{"formula": "Zr3ScSi4", "sg": "Imm2", "xc": "PBE", "density of states within about 0.2 eV of the Fermi level [states/eV per atom]": 0.448}
{"formula": "hexagonal Na3P", "case": "(0001) surface, 4.4 Å film", "xc": "PBEsol", "surface energy [J/m2]": 0.36}